formula & system & theory & remark & electronic energy of the singlet relative to the triplet [eV] \\
\hline
gaseous CrBr3⁺ & triplet, cation of: chromium tribromide & r²SCAN-D4//ωB97X-D3(BJ) & the singlet is spin-contaminated, so the true gap is probably about twice this; a ground state's spin is unsure & 0.43 \\